crystal	symmetry	functional	resistivity times mean free path along worst axis [×10⁻¹⁶ Ω m²]
Mg4RhPtSi2	P-6m2	r²SCAN	381
SrAu$_{3}$Ga$_{2}$	C2/m	r²SCAN	32.3
Ti$_{2}$NiIr$_{2}$CuGa$_{2}$	P$\bar{4}$m2	r²SCAN	26.9
MgSn	Pmmn	r²SCAN	53.9